r²SCAN with semicore states run on InGaZnO4 in a low-density amorphous state at 5.53 g/cm³, Zn atom (bonded to 4 O at 1.96 to 2.10 Å), defect-free quenched configuration #2 (remark: such values missed their lab check; a learned potential made the glass) finished: ⁶⁷Zn quadrupole coupling constant (C_Q) = -21.6 MHz